Pm-3m LaAlO₃(110)/F-43m ZnS(110) heterostructure by r2SCAN+rVV10 with HSE06 band edges => valence offset (film less substrate) -2.05 eV, conduction offset (film less substrate) -0.587 eV